| Compound | Symmetry | Theory | Remark | ΔE relative to P21/c [meV per atom] |
|---|---|---|---|---|
| polar orthorhombic HfO2 | Pca2_1, orthorhombic | rSCAN | doubtful: it includes the strain energy of another functional's geometry | 21.87 |